DFT results

According to r2SCAN+rVV10, monoclinic K2HgSiS4 (C2) has an energy offset between the first and second valence bands of 0.25 eV.
At the r2SCAN meta-GGA level, orthorhombic CsIO3 (Pmn21) shows an energy offset between the first and second valence bands of 0.51 eV.
According to r2SCAN meta-GGA, monoclinic BaLu2Si3O10 (P21/m) has an energy offset between the first and second valence bands of 0.00 eV.
At the r2SCAN meta-GGA level, Zn3InAlO6 (R3m) shows an energy offset between the first and second valence bands of 0.00 eV.